Computed values

Q: What does r²SCAN+rVV10 give for K2IrBr4F2 (C2/m)?
A: The hole mass (along b) is 2.3 m_e, the hole mass (at 18° from c) is 3.2 m_e and the hole mass (at 18° from the normal to the bc plane) is 6.5 m_e.